DFT results

We ran r2SCAN on Bi8Te3 [R-3m, no. 166] and found that its theoretical bandgap energy is 0.00 eV. When Pb3ZrTi2O9 [Pm, no. 6] (uniaxial strain ∥ [001]: +1.6%) is calculated with PBEsol, the theoretical bandgap energy is 2.03 eV. When Mn8Ge [I4/mmm, no. 139] is calculated with r2SCAN+rVV10, the theoretical bandgap energy is 0.00 eV. We ran r2SCAN on Ta2RuPt [Cmmm, no. 65] (uniaxial strain ∥ [001]: -1.6%) and found that its theoretical bandgap energy is 0.00 eV. When C5H4N2O2 [P2_1/m, no. 11] is calculated with mTASK, the theoretical bandgap energy is 3.87 eV. We ran r2SCAN+rVV10 on μ-Mo6Co7 and found that its theoretical bandgap energy is 0.00 eV. We ran r2SCAN-L on WMo2Ni [P4/mmm] and found that its theoretical bandgap energy is 0.00 eV. When Mg3Zr4Al [P4/mmm, no. 123] is calculated with rVV10, the theoretical bandgap energy is 0.00 eV.